Calculated properties

[RPBE molecular dynamics] silicon (111) terminated atop every surface silicon atom by hydrogen, with 7.8 hydrogen per nm² exchanged for chlorine, one impact of a neutral 25 eV Ar atom, perpendicular incidence, path 1.72 Å from Cl lying 2.1 Å above the top and 1.72 Å from Si lying at the top itself, slab temperature 0 K (remark: not checked against measurements; one trajectory, not a mean): relaxed depth of the Ar that stays (below the host's highest atom, negative above it) = 1.7 Å, distance from the Ar that stays to the nearest Si atom (after relaxing) = 2.68 Å, number of the slab's bonds left broken (between the atoms that remain, after relaxing) = 1, number of new bonds in the slab (between the atoms that remain, after relaxing) = 0.00